Stillinger-Weber (force field) gives Zn2CdHg3Te6 in Cm an atomic volume of 31.9 Å³/atom.
rev-vdW-DF2 gives a sheet of Mg3Br4Cl2 an EA of 3.24 eV.
DFT-PBEsol gives the (101) surface of L10 PtPd in P4/mmm (13.5 Å film) an E_vac − EF of 5.61 eV.
DFT-PBE predicts that the neutral Hf vacancy in orthorhombic ordered Hf0.5Zr0.5O2 in Cmmm (24-site supercell) has a computed E_LUMO − E_HOMO of 0.000 eV.
DFT-PBEsol gives a tetragonal C1 Cr2 N1 Nb2(110) slab in P4mm (4.3 Å thick) a surface energy γ of 2.25 J/m².
DFT (LDA) predicts that Al incorporated on the Ge sublattice in rhombohedral ordered NiGe0.25Si0.75 in R3 (site fraction 1/4) (remark: doubtful: it includes the strain energy of another functional's geometry) has a substitutional energy of -1.69 eV.
DFT-PBEsol gives the neutral Se vacancy (site 3 of 3) in a sheet of Ga6 Se5 Te1 (36-site supercell) (remark: doubtful) an ionization potential of 5.33 eV.
DFT-PBE predicts that the (0001) surface plane of trigonal K2O (dipotassium monoxide) in P-3 (9.1 Å thick) has a surface energy γ of 0.00 J/m².